According to DFT-LDA, tetragonal Ta3Mo (space group P4/mmm, No. 123) ((001) in-plane biaxial strain of -0.75%) has a DOS near EF (about ±0.2 eV) of 1.082 states/eV per atom, a strain energy per atom of 1.966 meV/atom and a mean biaxial stress (tension positive) of -2.576 GPa.
According to DFT (PBEsol), trigonal RuNi2Si6 (space group P-3m1, No. 164) (using the RuMo2Si6 cell parameters) has a DOS near EF (about ±0.2 eV) of 0.624 states/eV per atom.
At the DFT (PBEsol) level, monoclinic AuCo2BiO4 (space group C2/m, No. 12) ((001) in-plane biaxial strain of -2%) shows a DOS near EF (about ±0.2 eV) of 0.320 states/eV per atom and a mean biaxial stress (tension positive) of -6.009 GPa.
According to DFT-LDA, rock-salt yttrium monoselenide (space group Fm-3m, No. 225) ((001) in-plane biaxial strain of -2.4%) has a DOS near EF (about ±0.2 eV) of 0.447 states/eV per atom, an avg. Fermi velocity vF of 8.998 10⁵ m/s, a strain energy per atom of 22.63 meV/atom and a mean biaxial stress (tension positive) of -7.165 GPa.
At the PW91 level, CoCu (space group P-6m2) shows a DOS near EF (about ±0.2 eV) of 0.999 states/eV per atom, an avg. Fermi velocity vF of 3.219 10⁵ m/s, a spin polarization near the Fermi level of -66.77 % and a largest atomic spin magnetic moment of 1.674 μ_B.
At the r2SCAN meta-GGA level, BaSrPd4P4 (space group C2/m) shows a DOS near EF (about ±0.2 eV) of 0.388 states/eV per atom.
At the DFT (PBEsol) level, tetragonal Ba2PbSnO6 (space group P4/mmm, No. 123) (under uniaxial strain of +0.75% in the [100] direction) (remark: doubtful) shows a DOS near EF (about ±0.2 eV) of 0.051 states/eV per atom.
At the DFT (PBE) level, tetragonal WCoSi2 (space group P4/mmm, No. 123) shows a DOS near EF (about ±0.2 eV) of 0.745 states/eV per atom.
According to r2SCAN meta-GGA, orthorhombic Si5C3Ge2 (space group Imm2, No. 44) (under uniaxial strain of +3% in the [001] direction) has a DOS near EF (about ±0.2 eV) of 0.142 states/eV per atom.
According to DFT-LDA, NbPBr (space group P-6m2) (remark: doubtful) has a DOS near EF (about ±0.2 eV) of 0.397 states/eV per atom.
According to DFT (PBEsol), rhombohedral ZnSnBi2 (space group R3m, No. 160) ([11-20], [0001] shear strain component = +1.5%) has a DOS near EF (about ±0.2 eV) of 0.160 states/eV per atom, an avg. Fermi velocity vF of 6.130 10⁵ m/s, a strain energy per atom of 0.247 meV/atom and a shearing stress of 0.167 GPa.
At the DFT (PBEsol) level, tetragonal La2NiZnSb4 (space group P-4m2, No. 115) (pressure: 4 GPa) shows a DOS near EF (about ±0.2 eV) of 0.317 states/eV per atom.
According to DFT-LDA, monoclinic NiAgCu2 (space group P2, No. 3) ((001) in-plane biaxial strain of +4.5%) has a DOS near EF (about ±0.2 eV) of 0.523 states/eV per atom, a strain energy per atom of 41.36 meV/atom and a mean biaxial stress (tension positive) of 10.71 GPa.
According to RPBE, Cu3AsSe4 (space group I-42m) has a DOS near EF (about ±0.2 eV) of 0.324 states/eV per atom.
At the r2SCAN meta-GGA level, cubic Hf3Ag (space group Pm-3m, No. 221) shows a DOS near EF (about ±0.2 eV) of 1.424 states/eV per atom.
According to r2SCAN meta-GGA, trigonal In2NAs (space group P3m1, No. 156) has a DOS near EF (about ±0.2 eV) of 0.167 states/eV per atom.
At the MS2 level, a 2D slab of tungsten ditelluride (WTe2) (using the SnTe2 cell parameters) (remark: doubtful: the average over energy may be far from the value at the Fermi level itself, and can even change the other way) shows a DOS near EF (about ±0.2 eV) of 0.941 states/eV per atom.
According to DFT-LDA, BaSrNb2O6 (space group Fm-3m) has a DOS near EF (about ±0.2 eV) of 0.255 states/eV per atom.
According to DFT (PBE), orthorhombic HfNb2CN2 (space group Imm2, No. 44) (uniaxial [010] strain of +2.4%, laterally clamped) has a DOS near EF (about ±0.2 eV) of 0.336 states/eV per atom.
According to r2SCAN+D3(BJ), ZrTiSe4 (space group P2/m) (-1.2% biaxial strain in the (100) plane) (remark: doubtful) has a DOS near EF (about ±0.2 eV) of 0.094 states/eV per atom.
At the r2SCAN meta-GGA level, tetragonal Sr2RuNbO6 (space group P4/mmm, No. 123) shows a DOS near EF (about ±0.2 eV) of 0.184 states/eV per atom, a spin polarization near the Fermi level of -79.63 % and a largest atomic spin magnetic moment of 0.916 μ_B.
According to LAK, Hf3W3Ga2 (space group R32) (+1.5% biaxial strain in the (0001) plane) has a DOS near EF (about ±0.2 eV) of 0.847 states/eV per atom.
According to DFT (PBE), tetragonal LaIrIn5 (space group P4/mmm, No. 123) has a DOS near EF (about ±0.2 eV) of 0.325 states/eV per atom.
According to DFT (PBE), rhombohedral TiIn (space group R-3m, No. 166) has a DOS near EF (about ±0.2 eV) of 1.144 states/eV per atom and an avg. Fermi velocity vF of 2.703 10⁵ m/s.